At the r2SCAN+rVV10 level, SiH3(NiPr2) adsorbed on silanol-terminated α-quartz SiO2(0001), 9.7 geminal Si–OH nm⁻² (adsorbed without dissociation, 0.70/nm²) (remark: this method missed its lab check) shows an adsorption energy (negative if bound) of -0.70 eV.

According to r2SCAN+rVV10//rev-vdW-DF2, RuO3 adsorbed on Ru(0001) precovered with 5.9 I per nm² (1.02 nm² cell) (remark: the same calculation in rev-vdW-DF2 missed its lab check on clean surfaces) has an adsorption energy (negative if bound) of -3.23 eV and a change in adsorption energy from the clean surface (positive if weaker) of 2.37 eV.

According to RPA@PBEsol//r2SCAN+rVV10, HfCl4 adsorbate on the clean (111) surface of platinum (adsorbed without dissociation, 0.94/nm²) (remark: not checked against measurements) has an adsorption energy (negative if bound) of -1.71 eV.

At the rev-vdW-DF2//r2SCAN+rVV10 level, Si2H6 on amorphous Al2O3 (7.2 F per nm²) (adsorbed without dissociation, 0.90/nm²) (remark: not checked against measurements; one small patch, and a learned potential made the glass; the surface is metastable, as it has a lower form) shows an adsorption energy (negative if bound) of -0.54 eV.

At the RPBE//rev-vdW-DF2 level, NH2CH2CH2NH2 adsorbed on NiAl(110) exposing both Al and Ni atoms (remark: the same calculation in rev-vdW-DF2 missed its lab check) shows an adsorption energy (negative if bound) of -0.57 eV and a formation energy (against NH3(g), CH4(g) and H2(g)) of 2.32 eV.

According to rev-vdW-DF2, Al(CH3)Cl2 adsorbed on Mo(111) (remark: this method missed its lab check) has an adsorption energy (negative if bound) of -3.54 eV and a formation energy (against Al(s), CH4(g), HCl(g) and H2(g)) of -5.08 eV.

At the optB88-vdW//rev-vdW-DF2 level, AlCl2I adsorbed on the Al-terminated θ-CuAl2(001) surface (remark: the same calculation in rev-vdW-DF2 missed its lab check) shows an adsorption energy (negative if bound) of -2.09 eV and a formation energy (against Al(s), HCl(g), HI(g) and H2(g)) of -5.25 eV.

According to r2SCAN+rVV10, Pt(MeCp)Me3 adsorbed on fluorinated β-Ga2O3(010), with 2.9 terminal F and 8.7 bridging F per nm² (adsorbed without dissociation, 0.73/nm²) (remark: not checked against measurements; the surface is metastable, as it has a lower form; a bond of the surface opens) has an adsorption energy (negative if bound) of -1.49 eV.

According to optB88-vdW//rev-vdW-DF2, CH3 adsorbed on the Ir (111) facet (remark: the same calculation in rev-vdW-DF2 missed its lab check) has an adsorption energy (negative if bound) of -2.19 eV and a formation energy (against CH4(g) and H2(g)) of 0.22 eV.

According to r2SCAN+rVV10//rev-vdW-DF2, the Cl adatom on C6H6-precovered, Si-terminated Mo3Si(110) (3.0 C6H6 per nm²) (in-plane cell area 2.03 nm²) (remark: the same calculation in rev-vdW-DF2 missed its lab check on clean surfaces) has an adsorption energy (negative if bound) of -3.50 eV.

According to r2SCAN+rVV10//rev-vdW-DF2, CO2* on the Si-terminated hexagonal MoSi2(10-11) surface (remark: the same calculation in rev-vdW-DF2 missed its lab check) has an adsorption energy (negative if bound) of -0.72 eV and a formation energy (against H2O(g), CH4(g) and H2(g)) of 1.60 eV.

At the CCSD(T)-corrected RPA+rSE//r2SCAN+rVV10 level, ZrCl4 adsorbed on H-terminated Si(100)-(2×1) with one H per dimer atom (adsorbed without dissociation, 0.85/nm²) (remark: not checked against measurements) shows an adsorption energy (negative if bound) of -0.53 eV.

According to r2SCAN+rVV10, SiMe3(OMe) adsorbed on bare Cu(111) (adsorbed without dissociation, 1.14/nm²) (remark: this method missed its lab check) has an adsorption energy (negative if bound) of -0.68 eV.

At the RPBE-D3//r2SCAN+rVV10 level, N2 adsorbed on hydroxylated monoclinic HfO2(-111), with 2.3 terminal OH, 2.3 bridging OH and 2.3 H2O per nm² (adsorbed without dissociation, 0.76/nm²) (remark: not checked against measurements) shows an adsorption energy (negative if bound) of -0.15 eV.

At the ωB97M-V//r2SCAN+rVV10 level, MeOH adsorbed on AlN(0001), with NH2 on three in four of the top Al atoms and NH3 on the rest (adsorbed without dissociation, 1.00/nm²) (remark: not checked against measurements; the slab has an unscreened polarization field) shows an adsorption energy (negative if bound) of -0.40 eV.

At the rev-vdW-DF2 level, cyclo[C(CHCH3)CHCHCHCH] adsorbed on Al/Ir-terminated IrAl(110) (remark: this method missed its lab check) shows an adsorption energy (negative if bound) of -2.42 eV and a formation energy (against CH4(g) and H2(g)) of 5.86 eV.

According to r2SCAN+rVV10, GaN(10-10) with one NH2 on each top Ga and one H on each top N, with adsorbed SiH4 (adsorbed without dissociation, 1.01/nm²) (remark: not checked against measurements) has an adsorption energy (negative if bound) of -0.28 eV.

At the RPBE-D3//r2SCAN+rVV10 level, acetylacetone (enol) adsorbed on diamond(100)-(2×1), with one H on each dimer atom (adsorbed without dissociation, 0.99/nm²) (remark: not checked against measurements) shows an adsorption energy (negative if bound) of -0.48 eV.

According to HSE06-D3//r2SCAN+rVV10, (2,4-dimethylpentadienyl)(ethylcyclopentadienyl)ruthenium adsorbed on hydroxylated monoclinic ZrO2(-111), with 4.5 bridging OH per nm² (adsorbed without dissociation, 0.75/nm²) (remark: not checked against measurements) has an adsorption energy (negative if bound) of -1.26 eV.

At the RPBE-D3//r2SCAN+rVV10 level, RuO4 adsorbed on fluorinated wurtzite ZnO(10-10), with 11.9 F per nm² (coverage 0.75 per nm², intact) (remark: not checked against measurements; the surface is metastable, as it has a lower form) shows an adsorption energy (negative if bound) of -0.29 eV.

At the r2SCAN+rVV10 level, CoCp(CO)2 adsorbed on Si0.5Ge0.5(100)-(2×1), with one Cl on each dimer atom (adsorbed without dissociation, 0.82/nm²) (remark: not checked against measurements; one random arrangement of the alloy) shows an adsorption energy (negative if bound) of -0.47 eV.

At the HSE06-D3//r2SCAN+rVV10 level, HCOOH on the chlorinated rutile TiO2(110) surface carrying 2.6 terminal and 2.6 bridging Cl atoms per nm² (adsorbed without dissociation, 0.87/nm²) (remark: not checked against measurements; depends on the slab's thickness) shows an adsorption energy (negative if bound) of -1.45 eV.

According to r2SCAN+rVV10, WOCl4 adsorbed on bare Co(0001) (coverage 1.19 per nm², intact) (remark: this method missed its lab check; partly dissociated, with a bond stretched by over 18%; at best metastable, as a reacted form is lower in r2SCAN+rVV10) has an adsorption energy (negative if bound) of -3.34 eV.

According to RPBE-D3//r2SCAN+rVV10, BuNH2 adsorbed on amorphous Si3N4 with 4.3 NH2 and 4.3 NH per nm² (adsorbed without dissociation, 0.86/nm²) (remark: not checked against measurements; one small patch, and a learned potential made the glass; the surface is metastable, as it has a lower form; a bond of the surface opens) has an adsorption energy (negative if bound) of -1.07 eV.